Simulation summary

amorphous HfO2 with 6.7 OH per nm², reaction O-H* + HfCl4 → O-HfCl3* + HCl at a full inhibitor layer of 1,2,4-triazole (bound by triazole + OH* → C2H2N3* + H2O; 4.2 per nm²), less one molecule per cell,, 1.19 nm² cell | HSE06-D3(BJ)//r²SCAN+rVV10 (remark: not checked against measurements; an unconfirmed saddle; one patch of a glass that a learned potential made) | transition-state energy referenced to the reactants at infinite separation -0.27 eV | energy barrier with respect to the adsorbed state 1.26 eV | ΔETS = ETS(with inhibitor) − ETS(without inhibitor), best site on each surface 1.49 eV